## Ta2V3CN4 (space group P3m1)
MACE-MPA-0 (machine-learned potential) results
remark: without LO-TO splitting
top zone-centre optical mode: 493 1/cm

## GeSi2C2Sn (space group Cm)
DFT (PBE) results
mean atomic volume: 16 A^3/atom

## MgY2CrO6 (space group P2_1/c)
PBE+U results
ΔEf: -3.3 eV/atom

## In3Ga4Sb7 (space group R3m)
PET-OMAD-S (machine-learned potential) results
ΔEf: -0.1 eV/atom